First-principles data

* Ag$_{4}$Al$_{3}$Cu (P2/m): SevenNet-0 (machine-learned potential) VRH shear modulus G 12.44 GPa, Young's modulus E in the Hill approximation 35.76 GPa, ν$_{VRH}$ 0.437, aggregate compressional wave velocity V$_{P}$ 3.893 km/s, speed of sound (shear waves, polycrystal) 1.301 km/s, elastic-constant Debye temperature T$_{D}$ 173.9 K
* AuRbSe (Cmcm), -2% (001) biaxial strain: DFT-PBEsol longest center-to-vertex distance in the Rb coordination polyhedron 4.080 Å, perpendicular strain ε$_{⊥}$ along the (001) normal 1.979 %